Formula & Case & Theory & Remark & Result \\
\hline
reaction C2H4* → 2 CH2* on Al/Cu-terminated η2-CuAl(001) (axes b < c < a) & - & optB88-vdW//rev-vdW-DF2 & the same calculation in rev-vdW-DF2 missed its lab check; a much lower path may exist & activation barrier relative to the adsorbed reactant 2.38 eV; energy of the activated complex relative to the reactant in the gas phase 0.90 eV \\
MoN(PF$_3$)$_2$* → MoN(PF$_3$)* + PF$_3$* on the Mo/N-terminated β-Mo$_2$N(001) surface & - & r2SCAN+rVV10//rev-vdW-DF2 & the same calculation in rev-vdW-DF2 missed its lab check; the barrier may be too low, as DFT didn't follow the whole path; an earlier saddle may be higher & activation barrier relative to the adsorbed reactant 1.00 eV \\
step CH$_4$* → CH$_3$* + H* on CH$_3$-precovered Al$_3$Sc(111) (Al/Sc termination, 8.6 CH$_3$ nm⁻²) & A = 1.16 nm² & optB88-vdW//rev-vdW-DF2 & the same calculation in rev-vdW-DF2 missed its lab check on clean surfaces' barriers & activation barrier relative to the adsorbed reactant 2.02 eV; reverse E$_a$ relative to isolated adsorbed products 1.17 eV; energy of the activated complex relative to the reactant in the gas phase 1.79 eV; E$_{TS}$(covered) − E$_{TS}$(clean), both relative to the gas phase 0.63 eV \\
reaction CuO(Cp)* → CuO* + (Cp)* on Cu(111) & - & optB88-vdW//rev-vdW-DF2 & the same calculation in rev-vdW-DF2 missed its lab check & activation barrier relative to the adsorbed reactant 0.66 eV \\